Computed values

| compound | space group | system | experiment | functional | remark | result |
|---|---|---|---|---|---|---|
| In2HfZrSi2 | P-3m1 | - | - | SevenNet-l3i5 (machine-learned potential) | - | formation energy -0.03 eV per atom |
| GaS (gallium(II) sulfide) | - | atomically thin sheet, in the unit cell of GaSe | - | DFT-r2SCAN | - | conduction band minimum below the vacuum level 4.34 eV |
| AlNbO₄ (aluminum niobate) | #2 | - | - | DFT-PBEsol | without LO-TO splitting | highest-frequency Γ mode without LO–TO splitting 960 cm-1 |
| MgAl | #166 | - | - | PET-OMAD-S (machine-learned potential) | - | atomic volume 18.9 Å3/atom |
| ordered Ta₀.₅Nb₀.₅C | #8 | - | - | DFT-PBEsol | - | atomic volume 11.0 Å3/atom |
| PbSnO₂ | - | atomically thin sheet, biaxial in-plane strain ε = +0.8% | - | PBE0@PBE | - | computed direct band gap 4.089 eV |
| BSb (boron antimonide) | - | atomically thin sheet | - | DFT-PBE | - | computed direct band gap 0.334 eV |
| PbZrO3 | Amm2 | - | - | DFT (LDA) | doubtful: it includes the strain energy of another functional's geometry | formation energy -2.77 eV per atom |
| PtCd₂ | #225 | - | - | rSCAN | - | DOS near E_F (about ±0.2 eV) 0.293 states/eV per atom; average Fermi velocity 11.24 10⁵ m/s |
| MnVAsPb | #156 | - | - | DFT-PBEsol | - | DOS near E_F (about ±0.2 eV) 0.742 states/eV per atom; average Fermi velocity 1.841 10⁵ m/s; spin polarization ratio near the Fermi energy -38.00 %; maximum site-projected spin moment 2.733 Bohr magnetons |
| otavite (cadmium carbonate) | - | - | - | GLLB-SC | - | electron effective mass 0.59 m_e |
| hexagonal lanthanum oxide | - | -0.5% isotropic strain within the (0001) plane | unstrained La2O3 (hexagonal A-type, P-3m1): a = 3.938, c = 6.128 Å; unstrained La2O3 (hexagonal, P-3m1): density = 6.51 g/cm³ (X-ray) | DFT-PBE | - | a-axis length 3.918 Å; length of lattice vector c 6.220 Å; mass density 6.543 g/cc; mean nearest-neighbour distance 2.435 Å; shortest La nearest-neighbour distance 2.360 Å; distance from La to its farthest first-shell neighbor 2.736 Å |